compound & symmetry & experiment & theory & density [g/cm³] & energy above competing phases [meV/atom] & cohesive energy [eV/atom] \\
\hline
BaLa2S4 & Cmcm & BaLa2S4 (Th3P4 type, I-43d): density = 5.09 g/cm³ (X-ray density) & r²SCAN & 4.37 & 29 & 5.58 \\